Calculated properties

bare Ge(100), with buckled dimers (p(2×2)), surface Ge atom (bonded to 3 Ge, and to N of the adsorbate; 0.4 Å below the adsorbate-free surface's top heavy atom) beside the adsorbed product of the step ZrCp(NMe2)3 → Zr(C5H5)(NMe2)2* + NMe2*, coverage 0.78 per nm² by r²SCAN on r²SCAN+rVV10 geometries (remark: the product may have lower forms) => ground-state q_Bader(Ge) 0.50 e, Q_Bader of Ge (final state, incl. core-hole charge) 0.28 e